* CaYSeS in R3m, +2.4% shear strain between [0001] and [1-100]: hybrid DFT (HSE06) lowest optical phonon frequency at Γ (imaginary shown as negative) 150.8 cm-1
* Al4S4TeSe in Cm, no. 8, (100)-plane biaxial strain: -4.5%, cell clamped out of plane: r2SCAN+D3(BJ) lowest optical phonon frequency at Γ (imaginary shown as negative) 50.82 cm-1
* SrO2 in Pa-3: DFT (LDA) lowest optical phonon frequency at Γ (imaginary shown as negative) 67.22 cm-1, mean high-frequency relative permittivity 3.318, polarization-averaged long-wavelength refractive index 1.822, refractive index difference ne − no 0.000
* MgScIrRh in F-43m: hybrid DFT (HSE06) lowest optical phonon frequency at Γ (imaginary shown as negative) 157.8 cm-1